Computed values

Formula & Space group & Method & Remark & Top optical phonon [cm⁻¹] \\
\hline
AgAuIn2Se4 & I-4 & PET-OMat-S (machine-learned potential) & without LO-TO splitting & 190 \\